Calculated properties

Compound & Space group & System & Theory & Remark & Isotropic ¹³⁹La hyperfine coupling a [MHz] & Axial ¹³⁹La hyperfine coupling b (A∥ = a + 2b) [MHz] \\
\hline
hexagonal La$_2$O$_3$ & - & H in an interstitial position paired with an O interstitial, charge 0, spin 1/2, about Cs symmetry, nucleus: La with 7 O at 2.29 to 2.96 Å and 1 H at 2.81 Å, 4.1 Å from the atom with the most spin & HSE06 & this charge is never the stable one; the isotropic part lacks core polarization & 66.6 & 23.5 \\
ZrHfO$_4$ & Pc, no. 7 & La at the Hf position, polar orthorhombic phase, Hf and Zr in alternate (001) planes, charge +2, spin 3/2, about C1 symmetry, nucleus: La with 8 O at 2.29 to 2.95 Å, part of the defect, 4.66 Å from the atom with the most spin & DD-PBE0 on HSE06 geometries & a lower, rearranged state exists; the defect's images may have set the spin's place; the isotropic part lacks core polarization & 44.9 & 13.5 \\